We ran ωB97M-V//r2SCAN+rVV10 on AlEt3 adsorbed on bare monoclinic HfO2(001) (coverage 0.95 per nm², reacted: split into AlC4H10 (on Hf and O) and C2H5 (on Hf), 1 Al-C bond opened) (remark: not checked against measurements; counts from the monomer, though the vapour can be largely dimers; the surface is metastable, as it has a lower form; other products may be lower) and found that its reactive adsorption energy from the gas (negative if exothermic) is -3.87 eV.